Calculated properties

CCHC(C)CHCCHC* dissociation into CCHC(C)CHC* and CHC* on Ru(10$\bar{1}$1); r2SCAN+rVV10//rev-vdW-DF2 (remark: the same calculation in rev-vdW-DF2 missed its lab check); activation energy from the adsorbed reactant: 0.93 eV
OH-terminated amorphous SiO$_{2}$ (4.1 OH nm⁻²), reaction O-H* + RuO4 → O-RuO3(OH)* at a full inhibitor layer of trimethoxy(propyl)silane (bound by Si(nPr)(OMe)3 + H* → SiC5H13O2* + CH4O; 2.8 per nm²), 1.45 nm² supercell, gas pressure 10 Pa; transition-state theory on HSE06-D3(BJ)//r2SCAN+rVV10 (remark: not checked against measurements; an unconfirmed saddle; its electronic state is in doubt; one patch of a glass that a learned potential made; the product can fall back, so it assumes a further step that takes 1 s; the slab has a lower form; with estimated vibrations); lg(r$_{net}$ / s⁻¹) per site, competing pathways excluded, T = 150 °C: -33.9; lg(r$_{net}$ / s⁻¹) per site, competing pathways excluded, T = 250 °C: -29.8; lg(r$_{net}$ / s⁻¹) per site, competing pathways excluded, T = 350 °C: -26.9
aqueous [ZrF2(H2O)6]²⁺, dodecahedral, singlet; B3LYP-D4/C-PCM with 12 explicit outer waters; mean length of the Zr–F bonds: 2.016 Å; average zirconium–water bond length: 2.270 Å; no. of H-bonds donated to outer H₂O: 10; number of hydrogen bonds accepted from outer-sphere water molecules: 2
amorphous HfO2 with 6.7 OH per nm², reaction [C4H9O3P]H* + Hf(NMe2)4 → [C4H9O3P]Hf(NMe2)3* + HNMe2 (Hf(NMe2)4 = tetrakis(dimethylamido)hafnium) at a full inhibitor layer of butylphosphonic acid (bound by BuPO3H2 + OH* → PC4H10O3* + H2O; 3.3 per nm²), less one molecule per cell,, 1.19 nm² cell; HSE06-D3(BJ)//r2SCAN+rVV10 (remark: not checked against measurements; from a constrained structure, not a true saddle; one patch of a glass that a learned potential made; the top may be a constrained point on the way into the layer; the true top may be higher); ΔE‡ relative to the separated reactants: -0.53 eV; energy barrier with respect to the adsorbed state: 0.57 eV
β-Si$_{3}$N$_{4}$(0001) with NH$_{2}$ and NH coverages of 6.0 and 6.0 nm⁻², etch step (*N)2(*NH)SiCl + HF(g) + H2O(g) → (*N)2(*NH)SiF + HCl(g) + H2O(g) (HF replacing Cl, with H2O as the proton's relay), periodic slab with a lateral area of 1.50 nm²; HSE06-D3(BJ)//r2SCAN+rVV10 with a ωB97M-V cluster correction (remark: r2SCAN+rVV10 missed its lab check on barriers); reaction barrier measured from the adsorbed initial state: 1.77 eV; saddle-point energy relative to the separated-reactant asymptote: 0.72 eV; reverse barrier from the adsorbed products: 1.91 eV
elementary reaction SiH$_{2}$Cl$_{2}$* → SiHCl$_{2}$* + H* on the Si-terminated (111) surface of C54-phase TiSi$_{2}$ at a preadsorbed Br coverage of 8.8 nm⁻², simulation cell of 1.36 nm² in the surface plane; harmonic transition-state theory on RPBE//rev-vdW-DF2 (remark: the layer has a lower arrangement that the search missed; the surface itself rearranges; counts from the reactant's rearranged layer; the top may be too high, as its layer is in a higher form than the reactant's; the search may have missed a lower arrangement of the layer; may include a further rebuilding of the surface; the layer is metastable); common logarithm of the reaction probability per surface collision from the gas phase at 300 °C, layer blocking not included: -30.1
amorphous gallium zinc oxide (Ga:Zn = 1:2 in atomic ratio) with interstitial chlorine, at a site where it rests at charge -1 as a chloride ion, with Cl bonded to Zn at 2.27 Å, Fermi level at the conduction band minimum, against ½Cl2; DD-PBE0 (remark: a learned potential made the glass; not checked against measurements; one site in one model); formation energy in charge state -1: -2.38 eV
Ga interstitial in amorphous SiBCN with an H content of 8%, mean of per-cell minimum-energy sites; DD-PBE0 on r2SCAN geometries (remark: not checked against measurements; the glass is a bond-switching model; the guest binds to a flaw of the glass in some cells); (1+/0) level relative to the valence band maximum: 2.52 eV
amorphous GaF3, reaction Ga* + 3 F* + HCl(g) → Ga vacancy + GaF2Cl(g) + HF(g) at a top Ga atom (originally bonded to 5 F), 1.39 nm² cell; ωB97M-V//r2SCAN+rVV10 (remark: r2SCAN+rVV10 missed its lab check on which materials etch; one site of one small amorphous model); overall reaction energy per atom removed: 2.55 eV
SiC (P63mc), recoiling Si atom, 4H polytype, on one of the polytype's inequivalent sites, bonded to 4 C, 192-atom cell at 0 K, kicked about 3° off the line of one of its bonds, away from that neighbour, 69° from pointing at a bonded neighbour, 69° from the c axis, on a line that passes 1.6 Å from the C atom 3.2 Å ahead, one trajectory after a recoil of 24.8 eV; PBEsol on r2SCAN geometries (remark: not checked against measurements); E$_{stored}$ (relaxed defect configuration): 13.67 eV
low-density a-InGaZnO$_{4}$ model with ρ = 4.75 g·cm⁻³, Zn atom (bonded to 4 O; 3.96 Å from the defect) at interstitial H (charge -1; as a hydroxyl; nearest metals Zn at 2.4 Å, In at 2.6 Å, In at 2.6 Å, In at 2.9 Å and Zn at 3.2 Å); r²SCAN (remark: not checked against measurements; a learned potential made the glass; it may ionize in a larger cell; metals trap two of the electrons, and in HSE06 such forms are almost never as stable as charge +1; without the cell's charged background, about 0.2 eV higher per unit of positive charge; with the core hole its sign may differ); ΔE$_{B}$(Zn 1s, initial state) with respect to the pristine-film Zn average: -0.69 eV; defect-induced initial-state shift in the Zn 1s binding energy of the same atom: -0.06 eV
otherwise H-covered Si(001)-2×1, reaction Ge2H6(g) → Ge2H5* + H* (dissociative adsorption) at the two atoms of one dimer (bare Si and bare Si), 2.36 nm² cell; rev-vdW-DF2//r2SCAN+rVV10 (remark: not checked against measurements); adsorption energy prior to reaction, negative for binding: -0.47 eV; reaction energy ΔE, separated reactants → product: -2.46 eV
a vacancy of Ti in amorphous Ru50Ti50, mean over sites; RPBE on r2SCAN geometries (remark: not checked against measurements; a learned potential made the glass; only 1 site gave a value; sites were chosen for an easy hop of the host's atom); E$_{m}$ (adjacent Ti atom into the vacancy): 0.91 eV
slab of Ge(110) whose top-layer atoms are each capped with one H, etch step (*Ge)(*GeH)2GeH + HCl(g) → (*Ge)(*GeH)2GeCl + H2(g) (HCl replacing H), periodic slab with a lateral area of 1.36 nm²; HSE06-D3(BJ)//r2SCAN+rVV10 with a CCSD(T) cluster correction (remark: not checked against measurements); pre-reaction adsorption energy (negative = favorable): -0.14 eV; E$_{rxn}$ (non-interacting products minus non-interacting reactants): -0.65 eV
rutile TiO2 with 1 Hf for Ti in 8 formula units, (101) film clamped to the lattice of IrO2, space group P-1, the ideal rutile cell's axes, single domain at 0 K and fixed strain; r2SCAN+rVV10 with PBEsol's Born charges and ε∞ (remark: this method missed its lab check; for one orientation of the dopants; undoped rutile TiO2 comes out much too soft); ΔD/(ε$_{0}$ ΔE) normal to the film between E = ±1 MV/cm: 246; P$_{ind}$ normal to the film (E = 1 MV/cm): 21.70 μC/cm2; out-of-plane W$_{st}$ at 1 MV/cm: 7.91 J/cm³
Cu4Al (P213), r2SCAN structure; HSE; ρ₀ × λ, isotropic constant electron mean free path: 17.8 ×10⁻¹⁶ Ω m²
Al dopant on the Hf site at the 180° (010) domain wall in orthorhombic Pca2_1 HfO$_{2}$, defect of charge -1 at (0, 0, 0) in paraelectric parent coordinates, one per 53 Å² of wall, tetragonal pattern unreversed, polar layers unshifted; r2SCAN on r2SCAN+rVV10 geometries (remark: not checked against measurements; the wall slides freely from some places; uncorrected for its images' field, which can attract the wall); E$_{bind}$ (defect–wall, positive when attractive): 0.325 eV
W (110), bare, reaction MoO2Cl2 → MoO2Cl* + Cl* at a full inhibitor layer of pyridine (bound by pyridine → C5H4N* + ½ H2; 4.7 per nm²), lateral cell area: 1.48 nm²; r2SCAN+rVV10 (remark: not checked against measurements; the inhibitors move aside, over an unknown barrier; the top may be a constrained point on the way into the layer); ΔE‡ relative to the separated reactants: 0.04 eV
amorphous In-Ga oxide (In:Ga = 1:2), O atom (neighbours Ga at 1.80 Å (which has 4 O), Ga at 1.97 Å (5 O), In at 2.16 Å (6 O), In at 2.30 Å (5 O); 2.64 Å from the defect) at interstitial H (charge -1; as H on metal; nearest metals In at 1.9 Å, In at 1.9 Å, Ga at 2.7 Å, Ga at 2.8 Å and Ga at 3.3 Å); r2SCAN ΔSCF (remark: not checked against measurements; a learned potential made the glass; usually not the lowest form at this charge; without the cell's charged background, about 0.2 eV higher per unit of positive charge); O 1s core-level shift (CLS) from the mean O binding energy in the pristine film: 0.50 eV
reaction Mo((CH3)3CN)2(N(CH3)2)2(g) + 3/4 NH3(g) → Mo(s) + 5/2 CH3C(CH3)NH(g) + 2 HN(CH3)2(g) + 1/4 CH3CN(g); r2SCAN+rVV10//rev-vdW-DF2 (remark: this method missed its lab check, putting depositions too far uphill); reaction energy without zero-point or thermal corrections: 1.99 eV; Gibbs reaction energy at 200 °C, all gases at 1 bar each: -0.58 eV; Gibbs reaction energy at 300 °C, all gases at 1 bar each: -1.08 eV; Gibbs reaction energy at 400 °C, all gases at 1 bar each: -1.58 eV
gas-phase reaction SiF3(NHiPr) → SiF3 + NHiPr; PBE0-D3(BJ) (remark: not checked against measurements); BDE at 298 K: 453.8 kJ mol⁻¹; reaction entropy at 298 K and 1 bar: 181 J/(mol K)
hexagonal Ni$_{2}$Si, structure optimized with r2SCAN; GGA-PBEsol (remark: the lattice has imaginary phonons at 295 K in one or more functionals); (ρ₀λ)_a, constant mean free path: 7.37 ×10⁻¹⁶ Ω m²; product of bulk resistivity and electron mean free path for current along c, with constant mean free path: 9.89 ×10⁻¹⁶ Ω m²; resistivity-mean free path product ρλ in the constant-λ approximation (from the orientationally averaged conductivity): 8.05 ×10⁻¹⁶ Ω m²
Rh (Fm$\bar{3}$m, cubic), silicon replacing rhodium at the intrinsic stacking fault on the (111) plane; r²SCAN (remark: this method missed its lab check); change in fault energy per 1% of sites, estimated for a dilute random solid solution: -9.4 mJ/m²
CH$_{3}$-precovered (7.4 nm⁻²), Al-terminated RuAl(100) with adsorbed CH$_{4}$, simulation cell of 1.07 nm² in the surface plane; rev-vdW-DF2; carbon–hydrogen bond length in the adsorbate: 1.10 Å